the gas-phase dissociative ionization e⁻ + ScH2(OH) → ScH(OH)⁺ + H + 2 e⁻ was studied in CCSD(T)//ωB97X-D3(BJ) (remark: not checked against measurements), where its thermodynamic threshold energy at 0 K equals 9.48 eV.

Within harmonic transition-state theory on rev-vdW-DF2, AlH(CH3)2* + NiCl2* -> AlH(CH3)2Cl* + NiCl* on Al/Ni-terminated NiAl (110) (remark: this method missed its lab check on barriers; only an estimate, as no saddle converged; further bonds break past the saddle) is found to have a log10(k_f/s⁻¹) at 200 °C, per site at unit coverages of 0.6, a log10(k_f/s⁻¹) at 300 °C, per site at unit coverages of 2.6, a log10(k_f/s⁻¹) at 400 °C, per site at unit coverages of 3.9 and a log10(k_rev/s⁻¹) at 300 °C, per site at unit coverages of 7.6.